Computed values

Pca2_1 Hf0.5Zr0.5O2 (100) slab in vacuum (7 cation layers), polar axis c, Hf and Zr in alternate planes, bare | r²SCAN+rVV10 (remark: not checked against measurements) | effective CN in cation plane 7, counted from the surface toward which the polarization points: 4.8
free-standing (112) slab of tetragonal (P42/nmc) ZrO2 with 8 cation layers, indexed on a 3.6 × 3.6 × 5.2 Å cell, 1×2 cell, bare | r²SCAN+rVV10 (remark: not checked against measurements; it may have no barrier to the lower form; only metastable) | effective coordination number in cation layer 7, counted from the surface with the higher vacuum level: 6.3 | effective coordination number in cation layer 8, counted from the surface with the higher vacuum level: 5.3
Pca2_1 HfO2 (110) slab in vacuum (16 cation layers), polar axis c, bare | r²SCAN+rVV10 (remark: not checked against measurements) | effective coordination number (ECN) in cation layer 7 from the surface, top and bottom averaged: 6.8 | effective coordination number (ECN) in cation layer 8 from the surface, top and bottom averaged: 6.8